First-principles data

compound	symmetry	system	method	remark	result
monoclinic HfO₂	P2₁/c	(Si_Hf + Cuᵢ) complex, charge 0, spin 1/2, about C1 symmetry, nucleus: Cu with 5 O at 2.02 to 2.23 Å, 1 Si at 2.16 Å and 2 Hf at 2.71 to 2.81 Å, part of the defect and with the most spin	r2SCAN on HSE06 geometries	not checked against measurements	⁶³Cu quadrupole coupling constant C_Q -51.5 MHz
α-Al₂O₃	-	(Ca_Al + Cuᵢ) complex, charge -1, spin 1/2, about C3 symmetry, nucleus: Cu with 6 O at 2.10 to 2.24 Å and 1 Al at 2.14 Å, part of the defect, 2.14 Å from the atom with the most spin	HSE	not checked against measurements; this charge is never the stable one	⁶³Cu quadrupole coupling constant C_Q -14.2 MHz; η_Q 0.00
HfSiO4	I41/amd	Cu on Hf's site, charge -2, spin 1/2, about C2v symmetry, nucleus: Cu with 4 O at 2.06 to 2.11 Å, part of the defect and with the most spin	HSE	not checked against measurements	⁶³Cu quadrupole coupling constant C_Q 138 MHz; η_Q 0.49
cubic Y2O3	Ia-3	Cu on Y's site, charge -1, spin 1/2, on the Y site with 6 O at a mean 2.28 Å, about C1 symmetry, nucleus: Cu with 4 O at 1.96 to 2.13 Å, part of the defect and with the most spin	DD-PBE0 on HSE06 geometries	not checked against measurements	⁶³Cu quadrupole coupling constant C_Q 90.6 MHz